Calculated properties

A film with its surfaces parallel to the (111) planes of FeNi3 (about 8 Å thick, with Co for the outermost Ni) was studied in revPBE, where its total magnetic moment per atom equals 1.6 μB/atom.
cobalt (1 1 1) in Fm-3m (14.0 Å film) was studied in PBEsol, where its electron work function equals 5.2 eV. As measured, Co (fcc, Fm-3m) has a work function of 5 eV.
A neutral indium vacancy in wurtzite indium(III) nitride in P63mc (36-atom cell) was studied in LDA (remark: doubtful: the moment doesn't fit the electron count, so bands are partly filled on this k-mesh), where its calculated gap between the highest occupied and lowest unoccupied levels equals 0.000 eV and its calculated largest gap near E_F equals 0.229 eV. Experiment gives undoped InN (P63mc) a band gap of 0.68 eV (300 K, direct).
Within PBEsol, TaTiC2 (10-10) in R-3m (5.4 Å film) is found to have a nearest-neighbor distance averaged over all atoms of 2.015 Å, a separation of the film's two opposite outermost atomic planes of 4.213 Å and a shortest nearest-neighbor distance of 2.005 Å.